Calculated properties

AlGa7P2As6 (Cm) | GFN1-xTB (tight binding) | bulk elastic modulus 59 GPa
Si₃H, neutral H vacancy defect in a sheet, periodic cell with 32 atoms | GGA-PBEsol | height difference Δz between the highest and lowest atoms 10.07 Å | mean outward relaxation of the nearest neighbours around the defect 0.056 Å | maximum host-atom displacement 0.056 Å
HfNBr (Pmmn), neutral N-on-Br antisite, 24-atom cell | PBE+D3(BJ) | mean outward relaxation of the nearest neighbours around the defect -0.031 Å | maximum host-atom displacement 0.070 Å
PtCuAl4 (I422), Cd substituting for Al, 1 in 16 | LDA | N(E) within ~0.4 eV of E_F 0.356 states/eV per atom
Ti2ZrCN2 (I4/mmm), V substituting for Ti, 1 in 10 | r²SCAN | N(E) within ~0.4 eV of E_F 0.364 states/eV per atom
SrCaTi₂O₆ (I-42m, #121), Pb incorporated on the Sr sublattice, substituted fraction x = 1/4 | r²SCAN | unit-cell parameter a 5.448 Å | c lattice constant 7.850 Å | mean dopant–neighbour distance over the 12 closest atoms 2.772 Å | volumetric strain based on volume per atom 0.321 %
KLaHfTiO₆ (F-43m, #216) | GGA-PBE (remark: doubtful: the cell and its end members may not have kept one structure) | KLaTi₂O₆–KLaHf₂O₆ mixing energy (Fm-3m endmembers as reference) 3.812 meV/atom
MnTiSb₂(11-20) surface (P-3m1, #164), 8.0 Å thick layer | GGA-PBEsol | magnetic moment 1.02 μ_B/atom